Simulation summary

When orthorhombic Ta₃V₂C₅ (Immm) is calculated with PET-MAD-S 1.6 (machine-learned potential), the atomic volume is 10.3 Å^3/atom. We ran SevenNet-0 (machine-learned potential) on the (0 0 1) surface plane of monoclinic HfO₂ (7.8-Å-thick slab) and found that its surface energy γ is 1.29 J/m^2.